Within DFT-r2SCAN, ZnMgNF (space group #187) is found to have a computed VBM–CBM gap of 0.3 eV.